First-principles data

Task: estimate the r²SCAN + SOC result for p-type transport in BaZnOTe (space group P63mc).
Answer: Seebeck coefficient α for a doping density of 1e+18/cm³ at 300 K 391 μV/K, Seebeck coefficient α for a doping density of 1e+19/cm³ at 300 K 203 μV/K, Seebeck coefficient α for a doping density of 1e+20/cm³ at 300 K 72 μV/K and Seebeck coefficient α for a doping density of 1e+21/cm³ at 300 K 26 μV/K

Q: What does r²SCAN + SOC give for n-type carriers in AlGeO3 (space group P-31m)?
A: The Seebeck coefficient α for a doping density of 1e+18/cm³ at 300 K is -387 μV/K, the Seebeck coefficient α for a doping density of 1e+19/cm³ at 300 K is -198 μV/K and the Seebeck coefficient α for a doping density of 1e+20/cm³ at 300 K is -62 μV/K.

Task: estimate the r²SCAN + SOC result for n-type carriers in lutetium oxybromide (space group P4/nmm).
Answer: Seebeck coefficient α for a doping density of 1e+18/cm³ at 300 K -430 μV/K, Seebeck coefficient α for a doping density of 1e+19/cm³ at 300 K -237 μV/K, Seebeck coefficient α for a doping density of 1e+20/cm³ at 300 K -79 μV/K and Seebeck coefficient α for a doping density of 1e+21/cm³ at 300 K -45 μV/K

Task: estimate the r²SCAN + SOC result for holes in NaCuSe (space group P4/nmm) (remark: The undoped crystal's own electrons and holes change the coefficient by 10 μV/K or more up to 10¹⁸ per cm³ at 600 K and up to 10¹⁹ at 900 K, and the second set's often at heavier doping and lower temperature too. Those values, of which some even have their sign reversed, hang on the gap, and on giving electrons and holes the same relaxation time. r2SCAN usually makes a gap too narrow. HSE06 gives these bands a gap of 1.16 eV).
Answer: Seebeck coefficient α for a doping density of 1e+18/cm³ at 300 K 545 μV/K, Seebeck coefficient α for a doping density of 1e+19/cm³ at 300 K 354 μV/K, Seebeck coefficient α for a doping density of 1e+20/cm³ at 300 K 195 μV/K and Seebeck coefficient α for a doping density of 1e+21/cm³ at 300 K 75 μV/K